| crystal | space group | system | functional | calculated E_g [eV] |
|---|---|---|---|---|
| tetrataenite (FeNi) | - | +2.25% shear strain between [100] and [001] | r²SCAN | 0.00 |
| BiSc₅SiSe₃S₂ | Cm, #8 | - | r²SCAN | 0.00 |
| Pb₂GeTe₃ | Immm, #71 | - | HSE06 | 0.91 |
| AlTa₂HfC₄ | P1, #1 | P1 order with 58% unlike pairs | rMS-RPBEl | 0.00 |
| Na2TlInBr4 | P2/m | P2/m order with 46% unlike pairs | SCAN0 | 4.03 |
| SrMgF₄ (strontium magnesium tetrafluoride) | Cmcm, #63 | - | HSE06 | 8.54 |
| NiPd₂Mn₂Co₃ | P4̄m2, #115 | - | v2-sregTM | 0.00 |
| Al₃Co₅ | P3m1, #156 | on the lattice of Cu5Al3 | HISS | 0.00 |
| WSn₃N₆ | Cmc2₁, #36 | - | HSE06 | 1.65 |
| PtLaSbO₆ | P312, #149 | -0.8% biaxial strain in the (10-10) plane | r²SCAN | 2.74 |
| TiAl3-type InPd₃ | - | - | r2SCAN+rVV10 | 0.00 |
| Pt₃Ti₂S₃Se₇ | P3m1, #156 | at 4 GPa | GFN1-xTB (tight binding) | 0.00 |